Simulation summary

Al4Ti8C3O (#194) was studied in DFT-r2SCAN, where its calculated density equals 4.16 g/cc, its decomposition energy ΔEd (compound minus competing phases) equals -8 meV atom⁻¹, its atomisation energy per atom equals 5.87 eV per atom and its DOS at EF equals 0.44 per eV per atom. Within DFT-r2SCAN, Ga3InN4 (#8) is found to have a calculated density of 6.37 g/cc, a decomposition energy ΔEd (compound minus competing phases) of 55 meV atom⁻¹ and an atomisation energy per atom of 4.22 eV per atom. Within DFT-r2SCAN, AlScB3 (#63) is found to have a calculated density of 3.50 g/cc, a decomposition energy ΔEd (compound minus competing phases) of 30 meV atom⁻¹, an atomisation energy per atom of 5.83 eV per atom and a DOS at EF of 0.21 per eV per atom. Cu3Y3Sb4 (#220) was studied in DFT-PBEsol, where its calculated density equals 7.42 g/cc and its decomposition energy ΔEd (compound minus competing phases) equals -36 meV atom⁻¹. CuNiMnO4 (Imma) was studied in r2SCAN+U, where its calculated density equals 5.63 g/cc and its decomposition energy ΔEd (compound minus competing phases) equals 50 meV atom⁻¹. Within DFT-PBEsol, CaTi2N3 (P-3m1) is found to have a calculated density of 4.67 g/cc, a decomposition energy ΔEd (compound minus competing phases) of -8 meV atom⁻¹ and a DOS at EF of 0.28 per eV per atom. MnCa4O5 (#87) was studied in DFT-r2SCAN, where its calculated density equals 3.73 g/cc, its decomposition energy ΔEd (compound minus competing phases) equals 27 meV atom⁻¹ and its atomisation energy per atom equals 5.51 eV per atom. Within DFT-r2SCAN, MnRb2Cl6 (#225) is found to have a calculated density of 3.00 g/cc, a decomposition energy ΔEd (compound minus competing phases) of -80 meV atom⁻¹ and an atomisation energy per atom of 3.14 eV per atom. Within DFT-r2SCAN, zinc-blende beryllium telluride is found to have a calculated density of 4.99 g/cc, a decomposition energy ΔEd (compound minus competing phases) of -465 meV atom⁻¹ and an atomisation energy per atom of 3.50 eV per atom. Experiment gives it a density of 5.09 g/cm³ and a cohesive energy of 661 kJ/mol (heats of formation). Cu(NH3)2(C2N3)2 (#14) was studied in r2SCAN+rVV10, where its calculated density equals 1.86 g/cc, its decomposition energy ΔEd (compound minus competing phases) equals 222 meV atom⁻¹ and its atomisation energy per atom equals 4.56 eV per atom. SbTe5 (#10) was studied in rev-vdW-DF2, where its calculated density equals 6.47 g/cc, its decomposition energy ΔEd (compound minus competing phases) equals 69 meV atom⁻¹ and its DOS at EF equals 0.37 per eV per atom. Sn4TlS8 (#12) was studied in r2SCAN+rVV10, where its calculated density equals 4.28 g/cc, its decomposition energy ΔEd (compound minus competing phases) equals 41 meV atom⁻¹, its atomisation energy per atom equals 3.62 eV per atom and its DOS at EF equals 0.23 per eV per atom.